- BaIn2P2 (P21/m): DFT-HSE06 calculated band gap 0.95 eV